First-principles data

the (110) CrB-type AlHf surface (space group Cmcm) (9.3 Å thick) was studied in vdW-DF-cx, where its work function equals 3.30 eV. Within WC, a (110)-oriented film of CuFe<sub>2</sub>Zr<sub>3</sub> (about 9 Å thick, with gold in place of the outermost copper) is found to have a work function of 3.57 eV. Within rev-vdW-DF2, the (11-20) rhombohedral InSc<sub>2</sub>S surface (space group R3m) (5.3 Å thick) is found to have a work function of 3.58 eV. The (100) surface of Sc2Zn2Al (space group P4/mbm) (6.7 Å film) was studied in PBEsol, where its work function equals 3.35 eV. Within PBEsol, the (11-20) hexagonal AuHf<sub>4</sub>GeN<sub>2</sub> surface (space group P-6m2) (4.8 Å thick) is found to have a work function of 3.52 eV. The (001) surface of W4Mo4Cr (space group Fmmm) (13.2 Å film) was studied in PBEsol, where its work function equals 4.72 eV. the (110) cubic SnPdRhHf surface (space group F-43m) (4.6 Å thick) was studied in HSE06, where its work function equals 3.96 eV. Within HSEsol, the (001) surface of MgZr2N3 (space group Pnma) (14.3 Å film) is found to have a work function of 2.37 eV. Within HSE06, the (100) surface of CaAgCuSi2 (space group I-4m2) (6.2 Å film) (remark: doubtful) is found to have a work function of 4.01 eV. Within r2SCAN+SOC, the (110) tetragonal AgPd<sub>2</sub>Ca<sub>3</sub> surface (space group P4/mmm) (10.0 Å thick) is found to have a work function of 2.89 eV. Within r2SCAN, the (010) orthorhombic In<sub>4</sub>Au<sub>3</sub>Sb<sub>2</sub> surface (space group Immm) (9.4 Å thick) is found to have a work function of 4.48 eV. the (100) orthorhombic MoTiV<sub>2</sub>O<sub>8</sub> surface (space group Cmm2) (9.7 Å thick) was studied in r2SCAN+rVV10 (remark: doubtful), where its work function equals 5.36 eV. the (11-20) trigonal Cu<sub>2</sub>Ni<sub>3</sub>Co surface (space group P3m1) (7.4 Å thick) was studied in r2SCAN, where its work function equals 4.29 eV. Within PBEsol, a (10-10) film of Y3PSe2 (about 14 Å thick ({211} on the underlying cubic axes), with La for the outermost Y) is found to have a work function of 2.76 eV. SrAg2GeSi (100) (space group I4mm) (d_slab = 4.4 Å) was studied in r2SCAN+rVV10, where its work function equals 3.46 eV. Within MVS, the (001) tetragonal SnNb<sub>2</sub> surface (space group I4/mmm) (9.1 Å thick) (remark: doubtful) is found to have a work function of 3.34 eV.